Compound & Case & Method & Remark & Minimum bond distance r_min(Ga–O) [Å] & Length of the longest gallium–oxygen bond [Å] & d_min(Ga_surf–F_ads) [Å] & Ga-F bond length to adsorbate (max) [Å] \\
\hline
clean β-Ga2O3(010) surface & surface Ga atom (bonded to 2 O, and to 2 F of the adsorbate; 0.2 Å below the adsorbate-free surface's top heavy atom) beside reacted NF3 (split into NO (with O from the slab, with no bond to the surface) and 3 × F (on Ga)), surface coverage 0.73 nm⁻² & r2SCAN+rVV10 & the surface is metastable, as it has a lower form; other products may be lower & 1.79 & 1.81 & 1.85 & 1.89 \\